{"compound": "BaSrYNbO₆", "space_group": "P1̄", "method": "DFT-r2SCAN", "r²SCAN energy gap without spin-orbit interaction [eV]": 3.72}
{"compound": "NiCu₃", "space_group": "R3̄m", "method": "DFT-r2SCAN", "G [GPa]": 69.9, "Young's modulus [GPa]": 186, "transverse contraction ratio": 0.33, "ρ [g/cm3]": 9.29, "inverse volume compressibility [GPa]": 179, "universal anisotropy": 1.5}